{"compound": "strontium zinc aluminum silicide (Sr2Zn3Al4Si)", "space_group": "P-4m2, No. 115", "method": "r2SCAN+SOC", "density of states within about 0.4 eV of the Fermi energy [states/eV per atom]": 0.301}
{"compound": "hafnium silicide (Hf2Si)", "space_group": "I4/mcm, No. 140", "system": "point defect Sc_{Hf}, 1 of 16 replaced", "method": "HSE", "density of states within about 0.4 eV of the Fermi energy [states/eV per atom]": 0.351}
{"compound": "intermetallic Y3ZnGa2", "space_group": "P-3m1, No. 164", "method": "GGA-PBEsol", "density of states within about 0.4 eV of the Fermi energy [states/eV per atom]": 0.571, "isotropic shear modulus μ (Hill approximation) [GPa]": 40.75, "VRH Young's modulus [GPa]": 102.9, "C11 [GPa]": 140.2, "C12 [GPa]": 45.31, "C13 [GPa]": 32.05}
{"compound": "Cu2ZnGeSTe3", "space_group": "Cm, No. 8", "system": "point defect Au_{Zn}, 1 of 4 replaced", "method": "GGA-PBEsol", "density of states within about 0.4 eV of the Fermi energy [states/eV per atom]": 0.249}
{"compound": "lanthanum ruthenium antimonide (LaRu2Sb2)", "space_group": "P4/nmm, No. 129", "system": "neutral point defect V_{Ru} (5-fold site), calculated in a cell of 30 atoms", "method": "rMS-RPBEl", "density of states within about 0.4 eV of the Fermi energy [states/eV per atom]": 0.600}
{"compound": "iron silicide (FeSi)", "space_group": "Pm-3m, No. 221", "system": "point defect Ir_{Si}, 1 of 16 replaced", "method": "optB88-vdW", "density of states within about 0.4 eV of the Fermi energy [states/eV per atom]": 0.590}
{"compound": "zirconium nickel silicide (Zr3Ni2Si4)", "space_group": "C2/m, No. 12", "system": "point defect W_{Zr} (13-fold site), 1 of 9 replaced", "method": "HISS", "density of states within about 0.4 eV of the Fermi energy [states/eV per atom]": 0.272}
{"compound": "Sb3Se2", "space_group": "R-3m, No. 166", "system": "neutral point defect Sb_{i}, calculated in a cell of 35 atoms", "method": "r2SCAN+D3(BJ)", "density of states within about 0.4 eV of the Fermi energy [states/eV per atom]": 0.349}
{"compound": "lanthanum platinum hafnium germanide (La2Pt3HfGe4)", "space_group": "C222, No. 21", "method": "r²SCAN", "density of states within about 0.4 eV of the Fermi energy [states/eV per atom]": 0.353}
{"compound": "ordered TaAs0.4P0.6", "space_group": "P-6m2, No. 187", "system": "point defect Si_{As}, 1 of 6 replaced", "method": "rev-vdW-DF2", "remark": "doubtful", "density of states within about 0.4 eV of the Fermi energy [states/eV per atom]": 0.341}
{"compound": "intermetallic VGa3", "space_group": "I4/mmm, No. 139", "system": "point defect Hg_{Ga} (site 2 of 2), 1 of 27 replaced", "method": "AM05", "density of states within about 0.4 eV of the Fermi energy [states/eV per atom]": 0.358}
{"compound": "intermetallic Zr2Sn", "space_group": "P6_3/mmc, No. 194", "method": "r²SCAN", "density of states within about 0.4 eV of the Fermi energy [states/eV per atom]": 0.561}
{"compound": "Ge2Si5C", "space_group": "Cm", "system": "Sn substituting for Si (site 4 of 5), 1 in 30", "method": "r2SCAN+D3(BJ)-ATM+SOC", "density of states within about 0.4 eV of the Fermi energy [states/eV per atom]": 0.057}
{"compound": "Ti10CuSb5", "space_group": "C2", "system": "neutral H interstitial, 32-atom cell", "method": "HSE", "density of states within about 0.4 eV of the Fermi energy [states/eV per atom]": 0.543}
{"compound": "Y8C4Bi", "space_group": "C2/m, No. 12", "system": "neutral point defect V_{Y} (site 2 of 4), calculated in a cell of 26 atoms", "method": "r²SCAN", "density of states within about 0.4 eV of the Fermi energy [states/eV per atom]": 0.581}
{"compound": "copper aluminum nickel oxide (Cu4Al7NiO16)", "space_group": "Cmm2, No. 35", "system": "dopants on nearby sites", "method": "r2SCAN+rVV10", "remark": "doubtful", "density of states within about 0.4 eV of the Fermi energy [states/eV per atom]": 0.270, "spin polarization P close to the Fermi level [%]": -97.53, "total spin moment m_s of the cell [μB]": 6, "largest on-site spin moment [μB]": 0.670}
{"compound": "Pd5AuAl6", "space_group": "P2/m", "system": "neutral Pd vacancy (site 2 of 3), 24-atom cell", "method": "DFT-LDA", "density of states within about 0.4 eV of the Fermi energy [states/eV per atom]": 0.283}
{"compound": "V6WMo", "space_group": "P4/mmm", "system": "neutral V vacancy (site 3 of 3), 32-atom cell", "method": "GGA-PBEsol", "density of states within about 0.4 eV of the Fermi energy [states/eV per atom]": 1.263}
{"compound": "Si2C", "space_group": "I-4m2, No. 119", "method": "HSE", "density of states within about 0.4 eV of the Fermi energy [states/eV per atom]": 0.058}
{"compound": "tantalum selenide (Ta2Se)", "space_group": "P4/nmm, No. 129", "method": "MGGAC", "density of states within about 0.4 eV of the Fermi energy [states/eV per atom]": 0.542}
{"compound": "HfZr12Al3", "space_group": "P4/mmm", "system": "neutral Zr vacancy (site 5 of 5), 32-atom cell", "method": "HSEsol", "density of states within about 0.4 eV of the Fermi energy [states/eV per atom]": 0.831}
{"compound": "Sn2GeSe4", "space_group": "C2/m", "method": "HISS+SOC", "density of states within about 0.4 eV of the Fermi energy [states/eV per atom]": 0.293}
{"compound": "intermetallic Co3Cu4Al", "space_group": "P3m1, No. 156", "method": "TASK", "density of states within about 0.4 eV of the Fermi energy [states/eV per atom]": 0.496, "spin polarization P close to the Fermi level [%]": -49.13, "largest on-site spin moment [μB]": 1.941}
{"compound": "intermetallic Hf6PtBi", "space_group": "Pm-3, No. 200", "system": "point defect Pd_{Pt}, 1 of 4 replaced", "method": "GGA-PBEsol", "density of states within about 0.4 eV of the Fermi energy [states/eV per atom]": 0.852}
{"compound": "Sc4GeC2Bi", "space_group": "P-6m2, No. 187", "system": "neutral point defect V_{C}, calculated in a cell of 32 atoms", "method": "r²SCAN", "density of states within about 0.4 eV of the Fermi energy [states/eV per atom]": 0.390}
{"compound": "WAl5", "space_group": "P6322", "system": "In substituting for W, 1 in 8", "method": "mBEEF", "density of states within about 0.4 eV of the Fermi energy [states/eV per atom]": 0.278}
{"compound": "intermetallic CaLa3Pt2", "space_group": "Pmc2_1, No. 26", "method": "vdW-DF-cx", "density of states within about 0.4 eV of the Fermi energy [states/eV per atom]": 0.945}
{"compound": "intermetallic V2Ni13", "space_group": "P-1, No. 2", "system": "neutral point defect Vac_{Ni} (site 4 of 7), calculated in a cell of 30 atoms", "method": "vdW-DF2", "density of states within about 0.4 eV of the Fermi energy [states/eV per atom]": 1.260}
{"compound": "intermetallic Mg2Co3Ga", "space_group": "R-3m, No. 166", "system": "point defect Ni_{Co}, 1 of 12 replaced", "method": "r²SCAN", "density of states within about 0.4 eV of the Fermi energy [states/eV per atom]": 0.480, "spin polarization P close to the Fermi level [%]": -30.72, "total spin moment m_s of the cell [μB]": 15.66, "largest on-site spin moment [μB]": 1.637}
{"compound": "intermetallic VCrFe10Pd4", "space_group": "Cmmm, No. 65", "method": "GGA-PBEsol", "remark": "doubtful", "density of states within about 0.4 eV of the Fermi energy [states/eV per atom]": 0.981, "spin polarization P close to the Fermi level [%]": -42.16, "isotropic shear modulus μ (Hill approximation) [GPa]": 74.17, "VRH Young's modulus [GPa]": 197.8, "maximum zone-centre phonon frequency ω_max of the modelled cell [1/cm]": 315.3, "largest on-site spin moment [μB]": 2.342}
{"compound": "La5Ag2Sb", "space_group": "I4/mcm", "system": "Mg substituting for Ag, 1 in 8", "method": "HSE", "density of states within about 0.4 eV of the Fermi energy [states/eV per atom]": 0.926}
{"compound": "zirconium gallium carbide (Zr2GaC)", "space_group": "R3m, No. 160", "system": "point defect Li_{Ga}, 1 of 7 replaced", "method": "r²SCAN", "density of states within about 0.4 eV of the Fermi energy [states/eV per atom]": 0.443}